Calculated properties

| crystal | space group | method | imaginary part of the interband dielectric function at 0.5 eV | imaginary part of the interband dielectric function at 0.75 eV | imaginary part of the interband dielectric function at 1 eV | imaginary part of the interband dielectric function at 1.25 eV | imaginary part of the interband dielectric function at 1.5 eV | imaginary part of the interband dielectric function at 2 eV |
|---|---|---|---|---|---|---|---|---|
| LaNiC | P-1 | r2SCAN | 15 | 10 | 11 | 16 | 16 | 15 |
| Y12Cu6Sn | Im-3 | r2SCAN | 57 | 45 | 36 | 27 | 23 | 18 |
| Ca-Y-Pt compound Ca2YPt2 | P4/mbm | r2SCAN | 46 | 31 | 18 | 26 | 26 | 16 |
| BaNi2As4 (barium nickel arsenide) | Fddd | r2SCAN | 51 | 34 | 24 | 18 | 20 | 15 |